DFT results

Formula  Space group  Case  Method  Calculated maximum gap around the Fermi energy [eV]  Calculated energy separation between the highest filled and lowest empty states [eV]  measured
zinc blende SiGe  -  substitutional P impurity at the Ge site (P_Ge), 1 in 16  revPBE  0.617  0.000  Si0.5Ge0.5 (alloy, amorphous): optical gap = 1.45 eV (film, hydrogenated a-Si,Ge:H, about 50 at.% Ge, glow discharge, Tauc plot)
ZnTiO3  #33  substitutional Al impurity at the Ti site (Al_Ti), 1 in 8  PBE+U  3.245  0.000  undoped ZnTiO3 (R-3): band gap = 3.1 eV